Computed values

Within hybrid DFT (HSE06), a neutral Ca self-interstitial in CaCs2H4 (No. 139) (35-atom supercell, elemental reference states) (remark: doubtful: it includes the strain energy of another functional's geometry) is found to have a ΔE_f of 3.08 eV. Neutral Nb on the W site in AlNb6W (No. 200) (32-atom supercell, elemental reference states) was studied in MACE-MPA-0 (machine-learned potential), where its ΔE_f equals 0.48 eV. Within DFT (PBEsol), a neutral vacancy on the N sublattice (site 6 of 6) in AlGa2N3 (No. 6) (24-atom supercell, elemental reference states) is found to have a ΔE_f of 3.43 eV. A neutral vacancy on the Al sublattice in AlSiSrZn2 (No. 107) (25-atom supercell, elemental reference states) was studied in DFT (r2SCAN) (remark: doubtful), where its ΔE_f equals 1.39 eV. A neutral Hf vacancy in HfCo3Al2 (P-3m1) (36-atom cell, from the pure elements) was studied in DFT (r2SCAN) (remark: doubtful), where its ΔE_f equals 4.33 eV. Within r2SCAN+SOC, a neutral vacancy on the Au sublattice in Au3Ga6Sr2 (No. 157) (33-atom supercell, elemental reference states) (remark: doubtful: it includes the strain energy of another functional's geometry) is found to have a ΔE_f of 1.53 eV. A neutral N self-interstitial in Al3Ga2N5 (No. 160) (40-atom supercell, elemental reference states) was studied in DFT (PBEsol), where its ΔE_f equals 4.53 eV. Neutral Nb on the Mo site in Mo2NbSi8W (No. 139) (24-atom supercell, elemental reference states) was studied in MS2 (remark: doubtful: it includes the strain energy of another functional's geometry), where its ΔE_f equals 0.14 eV. A neutral S vacancy (site 4 of 4) in Mg2Zn3S4Se (Cm) (30-atom cell, from the pure elements) was studied in DFT-LDA (remark: doubtful: it includes the strain energy of another functional's geometry), where its ΔE_f equals 4.42 eV. Within HSE06+D3(BJ), a neutral O vacancy (next to 1 Mg and 3 Sn) in Mg3Sn2ZnO6 (Pm) (24-atom cell, from the pure elements) (remark: doubtful: it includes the strain energy of another functional's geometry) is found to have a ΔE_f of 4.11 eV. A neutral vacancy on the H sublattice (2-fold site) in B5H3O11Sr2 (No. 5) (42-atom supercell, elemental reference states) was studied in r2SCAN+D3(BJ) (remark: doubtful: it includes the strain energy of another functional's geometry), where its ΔE_f equals 2.95 eV. Neutral B in an interstitial position in Ca3Pd2 (No. 127) (30-atom supercell, Ca-rich conditions) was studied in hybrid DFT (HSE06) (remark: doubtful: it includes the strain energy of another functional's geometry), where its ΔE_f equals 1.59 eV. A neutral vacancy on the Cd sublattice (site 4 of 5) in Cd5Se2Te6Zn3 (No. 160) (48-atom supercell, elemental reference states) was studied in SCAN+rVV10 (remark: doubtful: it includes the strain energy of another functional's geometry), where its ΔE_f equals 2.52 eV. A neutral Cu-on-Pt antisite in PtCu2Al (C2/m) (36-atom cell, from the pure elements) was studied in hybrid DFT (HSE06) (remark: doubtful: it includes the strain energy of another functional's geometry), where its ΔE_f equals 1.46 eV. A neutral S vacancy (site 3 of 3) in Zn6S5Se (C222) (24-atom cell, from the pure elements) was studied in DFT (PBEsol), where its ΔE_f equals 3.69 eV. A neutral vacancy on the B sublattice in Al3BN2P2 (No. 115) (64-atom supercell, elemental reference states) was studied in TM (remark: doubtful: it includes the strain energy of another functional's geometry), where its ΔE_f equals 2.12 eV. A neutral Al-on-Pd antisite in BaPd2Al9 (P6/mmm) (24-atom cell, from the pure elements) was studied in MS2 (remark: doubtful: it includes the strain energy of another functional's geometry), where its ΔE_f equals 3.35 eV. Neutral Pt on the Ni site in NiO6PtSr2 (No. 148) (40-atom supercell, elemental reference states) was studied in DFT (PBEsol), where its ΔE_f equals 0.55 eV. A neutral C self-interstitial in CGeTi2 MAX phase (No. 194) (32-atom supercell, elemental reference states) was studied in LAK (remark: doubtful: it includes the strain energy of another functional's geometry), where its ΔE_f equals 3.10 eV. Within PET-OMat-S (machine-learned potential), a neutral vacancy on the Mg sublattice (next to 6 Mg and 6 Sc) in Mg5Sc4 (No. 139) (27-atom supercell, Sc-rich conditions) is found to have a ΔE_f of 1.47 eV. Within DFT (PBEsol), a neutral Fe vacancy in Ba3RuFe2O9 (P-3m1) (30-atom cell, from the pure elements) (remark: doubtful) is found to have a ΔE_f of 2.61 eV. A neutral vacancy on the Ca sublattice in CaS2Sc (No. 166) (28-atom supercell, elemental reference states) was studied in PET-OMat-S (machine-learned potential), where its ΔE_f equals 1.42 eV. Within DFT (PBEsol), a neutral Ga vacancy (site 3 of 4) in Y2AgGa9 (P4/mmm) (24-atom cell, from the pure elements) is found to have a ΔE_f of 0.94 eV. Within DFT (PBEsol), a neutral Se vacancy in a sheet of Hf3S2SeTe3 (36-atom cell, from the pure elements) is found to have a ΔE_f of 3.66 eV. A neutral Tc vacancy in CaTcF6 (Fm-3m) (32-atom cell, from the pure elements) was studied in rev-vdW-DF2 (remark: doubtful: it includes the strain energy of another functional's geometry), where its ΔE_f equals 11.38 eV. Within TM, a neutral vacancy on the Bi sublattice in BiGaGe2Te5 (No. 160) (36-atom supercell, elemental reference states) (remark: doubtful: it includes the strain energy of another functional's geometry) is found to have a ΔE_f of 1.49 eV. Within hybrid DFT (HSE06), a neutral K vacancy in K2HgSnSe4 (I-42m) (32-atom cell, from the pure elements) (remark: doubtful: it includes the strain energy of another functional's geometry) is found to have a ΔE_f of 3.55 eV. Neutral Ir on the Si site in GeIr2LaSi (No. 107) (25-atom supercell, elemental reference states) was studied in DFT (PBEsol), where its ΔE_f equals 2.05 eV. A neutral vacancy on the Se sublattice in CuIn5S4Se4 (No. 111) (28-atom supercell, elemental reference states) was studied in DFT-LDA (remark: doubtful: it includes the strain energy of another functional's geometry), where its ΔE_f equals 2.07 eV. Within r2SCAN+rVV10, a neutral vacancy on the O sublattice (3-fold site) in BaFeO8S2 (No. 147) (36-atom supercell, elemental reference states) (remark: doubtful: it includes the strain energy of another functional's geometry) is found to have a ΔE_f of 2.88 eV. A neutral vacancy on the Pt sublattice in PtS (No. 131) (32-atom supercell at +1.5% equibiaxial strain parallel to (001), Pt-rich growth conditions) was studied in PET-OMAD-S (machine-learned potential), where its ΔE_f equals 1.67 eV. Within r2SCAN+D3(BJ), a neutral Nb interstitial in NbW3S7Te (P3m1) (36-atom cell, from the pure elements) is found to have a ΔE_f of 2.70 eV.